First-principles data

crystal, symmetry, case, functional, remark, only stable charge state [e]
indium arsenide, -, point defect K_In, HSE06, a further charge may be stable; this method missed its lab check, 0.00
zinc-blende BP, F-43m, In on B's site, DD-RSH-CAM, a further charge may be stable, 0.00
gallium arsenide, -, point defect Sb_As, r2SCAN with HSE06 band edges, -, 0.00
zinc telluride, -, point defect S_Te, HSE06, -, 0.00
indium phosphide, -, point defect Sb_P, HSE06, -, 0.00
α-SnO, P4/nmm, interstitial Pd, DD-RSH-CAM, a lower state may be missing; a further charge may be stable; this method missed its lab check, 0.00
germanium, -, point defect Pd_i, DD-RSH-CAM, a lower state may be missing; a further charge may be stable; this method missed its lab check, 0.00
monoclinic arsenic triselenide, -, "point defect S_Se, on the 4e site with 2 As neighbours at a mean 2.41 Å", r2SCAN+rVV10 with HSE06 band edges, -, 0.00
ferroelectric orthorhombic hafnium oxide, -, point defect Li_i, DD-RSH-CAM, the carriers may be the host's own; a lower state may be missing; a further charge may be stable; this method missed its lab check, 1
tantalum(V) nitride, "Cmcm, orthorhombic", point defect Ar_i, HSE06, a lower state may be missing; this method missed its lab check, 0.00
GeAsSe, "Pnna, orthorhombic", point defect S_Se, r2SCAN+rVV10 with HSE06 band edges, a further charge may be stable, 0.00
GeSi3, P-4m2, "Hf on Si's site, an ordered alloy, on the 2g site with 2 Si + 2 Ge neighbours at a mean 2.38 Å", HSE06, this method missed its lab check, 0.00
cadmoselite (cadmium selenide), -, point defect Mg_Cd, DD-RSH-CAM, -, 0.00
tetragonal zirconia, -, point defect Gd_Zr, r2SCAN with HSE06 band edges, a further charge may be stable; this method missed its lab check, -1
alpha-GeTe, R3m, Ba on Ge's site, HSE06, this method missed its lab check, 0.00
AlSb, F-43m, Ga on Al's site, HSE06, -, 0.00
2H-tungsten diselenide, -, point defect O_Se, r2SCAN+rVV10 with HSE06 band edges, -, 0.00
silicon carbodiimide nitride, "Aea2, orthorhombic", point defect Li_i, DD-RSH-CAM, a lower state may be missing; the carriers may be the host's own; a further charge may be stable; this method missed its lab check, 1
ordered In0.75Al0.25As, "P-43m, cubic", "point defect Sb_As, an ordered alloy", HSE06, -, 0.00
zinc-blende AlAs, F-43m, Bi on As's site, r2SCAN with HSE06 band edges, a further charge may be stable, 0.00
zinc-blende Ge0.5Si0.5, "F-43m, cubic", point defect Pt_i, r2SCAN with HSE06 band edges, a lower state may be missing; a further charge may be stable, 0.00
indium antimonide, -, point defect Ga_In, r2SCAN+rVV10 with HSE06 band edges, this method missed its lab check, 0.00
zinc-blende silicon carbide, -, point defect Ti_Si, HSE06, this method missed its lab check, 0.00
wurtzite cadmium sulfide, "P6_3mc, hexagonal", point defect Zn_Cd, HSE06, -, 0.00